Calculated properties

r2SCAN gives a self-trapped electron in Cu2CdSiTe2S2 (Fmm2) (remark: no self-trapped carrier was found) an energy gain upon self-trapping of 0.00 eV.
r2SCAN+rVV10 predicts that the (110) facet of TeO2 (C2/c) (terminated by O over Te) has a half the trace of the surface stress tensor (tensile positive) of 0.3 N/m.
HSE06 gives a Cl-for-O substitution in perovskite LaRhO3 (8d site (0.2, 0.55, 0.7)) (remark: further charges may be stable) a charge-state transition level (+/0) referenced to the VBM of 1.69 eV and a charge-state transition level (+/0) under the CBM of 0.44 eV.
r2SCAN+rVV10 with HSE06 band edges predicts that Mn on Ga's site in Ag2InGaSe4 (I-4) (remark: further charges may be stable) has a N_unpaired (q = 0) of 4 and a N_unpaired (q = -1) of 5.
r2SCAN with HSE06 band edges gives a Na-for-Li substitution in LiH (Fm-3m) (at the defect's most favorable μ limit) a formation energy with the Fermi level at midgap of 0.58 eV.
r2SCAN+U gives the (100) facet of LaMoO4 (Cmcm) (terminated by LaMoO4 over LaMoO4) an E_surf of 0.74 J/m².
r2SCAN+rVV10 with HSE06 band edges gives a missing Y atom in LaYTe3 (Cmcm) (at the defect's most favorable μ limit) a formation energy with the Fermi level at midgap of 2.09 eV.
r2SCAN+rVV10 gives the (110) facet of InGa3Sb4 (P-43m) (terminated by InGaSb2 over Ga2Sb2, from the bulk band edges) a conduction band minimum below the vacuum level of 4.43 eV.